Simulation summary

At the r2SCAN+SOC level, Cd substituting for Ga in NbPt9Ga2 in P4/mmm (1 in 4) shows a near-Fermi-level density of states (DOS, window half-width ≈ 0.4 eV) of 0.473 states/eV per atom.
According to PET-MAD-S 1.6 (machine-learned potential), Cs2PbF2Cl2 in I4/mmm has a Hill-averaged shear modulus GH of 11.93 GPa, an isotropic Young's modulus in the Voigt–Reuss–Hill (VRH) scheme of 30.79 GPa, a C11 of 58.33 GPa, a C12 of 18.83 GPa, a C13 of 8.32 GPa and a C33 of 39.82 GPa.
According to DFT-PBEsol, monoclinic Sc3As2S in C2/c has a ΔHf of -1.6 eV per atom.
According to HSEsol, the trigonal ZrGe2O6(10-10) surface in P-31m (12.7 Å film) has a CBM depth below vacuum of 3.7 eV.
At the DFT (LDA) level, the (100) surface of ScIn3AlN5 in Imm2 (6.9 Å film) shows a CBM depth below vacuum of 4.5 eV.
At the DFT-PBEsol level, tetragonal Y2Au3Al4Sn in P-4m2 shows a near-Fermi-level density of states (DOS, window half-width ≈ 0.4 eV) of 0.322 states/eV per atom.
At the PET-OMat-S (machine-learned potential) level, the Ge_Si defect (next to 1 Si and 3 Sn) in monoclinic Sn3Si2 in Cm (1 in 12) shows a ΔE_sub of -0.2 eV.
At the DFT (r2SCAN) level, the V_Ru^{0} defect (site 2 of 2) in cubic Ti6Ru7Al16 in Fm-3m (29-atom cell) shows a near-Fermi-level density of states (DOS, window half-width ≈ 0.4 eV) of 0.652 states/eV per atom.
According to rigid-ion Morse (force field), rhombohedral Co2TiSnO6 in R3 has a Hill-averaged shear modulus GH of 66.24 GPa, an isotropic Young's modulus in the Voigt–Reuss–Hill (VRH) scheme of 172.9 GPa, a Γ-point frequency of the computational cell's topmost phonon branch of 765.3 1/cm, a mixing enthalpy with respect to R-3 CoTiO3 and R-3 CoSnO3 of 1.435 meV/atom, a Poisson's ratio (Voigt–Reuss–Hill average) of 0.305 and a longitudinal wave speed cL in a polycrystal of 6.425 km s⁻¹.
At the DFT-PBEsol level, the tetragonal WMo(100) surface in P4/nmm (6.7 Å film) shows a workfunction of 4.9 eV.
According to DFT-PBEsol, the V_Pt^{0} defect in rhombohedral Y2PtAl6Ge4 in R-3m (52-atom cell, from the pure elements) has a formation energy of 4.5 eV.
At the DFT-PBEsol level, tetragonal TaMnIr2 in P4/mmm shows an a of 3.870 angstrom and a length of lattice vector c of 3.768 angstrom.
According to hybrid DFT (HSE06), the O_i^{0} defect in monoclinic Ga4Al3P4As3 in Cm (42-atom cell) has a maximum host-atom displacement of 0.448 angstrom.
According to DFT (r2SCAN), the Si_S^{0} defect in hexagonal V2SiN2S2 in P-6m2 (28-atom cell) has a mean radial displacement of the defect's first coordination shell (positive outward) of -0.006 angstrom and a maximum host-atom displacement of 0.145 angstrom.
At the DFT (r2SCAN) level, Al substituting for Cd in Mg2CdZnTe4 in Amm2 (1 in 4) shows an a of 4.493 angstrom, a unit cell dimension b of 9.194 angstrom, a length of lattice vector c of 12.64 angstrom, a doped-site bond distance d_avg, averaged over the 4 nearest neighbours of 2.671 angstrom and a lattice volume change on a per-atom basis of -0.498 %.
According to DFT-PBEsol, the monoclinic Fe2Pt2Pd5(001) surface in C2/m (7.8 Å film) has a workfunction of 4.6 eV.
At the hybrid DFT (HSE06) level, Ca substituting for Sn in chalcopyrite CdSnP2 in I-42d (1 in 10) shows a calculated largest energy gap near the Fermi level of 1.124 eV and a calculated energy gap between occupied and unoccupied states of 0.000 eV. In experiments on undoped CdSnP2 (chalcopyrite, I-42d), the band gap is 1.17 eV (298 K, direct).
According to hybrid DFT (HSE06), the monoclinic MgCdS2(010) surface in Cm (6.1 Å film) has a mean nearest-neighbour distance of 2.421 angstrom, a separation of the film's two opposite outermost atomic planes of 4.365 angstrom and a shortest nearest-neighbor distance of 2.359 angstrom.
At the hybrid DFT (HSE06) level, the V_N^{0} defect (site 2 of 4) in monoclinic Hf4Zr3N7 in C2/m (42-atom cell) shows a near-Fermi-level density of states (DOS, window half-width ≈ 0.4 eV) of 0.290 states/eV per atom.
At the DFT-PBEsol level, the In_Cd defect in monoclinic Cd2MnSbO6 in C2/m (1 in 8) (remark: not the ground state) shows a calculated energy gap between occupied and unoccupied states of 0.000 eV.
According to DFT-PBEsol, the trigonal BaBi2O6(10-11) surface in P-31m (7.4 Å film) has a CBM depth below vacuum of 5.3 eV.
According to HISS, the V_In^{0} defect in cubic Ni4CuIn in F-43m (24-atom cell) (remark: not the ground state; doubtful) has a near-Fermi-level density of states (DOS, window half-width ≈ 0.4 eV) of 0.579 states/eV per atom.
According to r2SCAN0, the Ge_Al defect (4-fold site) in brownmillerite C2A (1 in 8) has a calculated energy gap between occupied and unoccupied states of 2.936 eV, a M_tot per cell of 1 μ_B and a maximum atom-resolved spin moment of 0.173 μ_B.
At the DFT (LDA) level, the cubic Bi2Pd(110) surface in Fm-3m (9.5 Å film) shows a workfunction of 4.3 eV.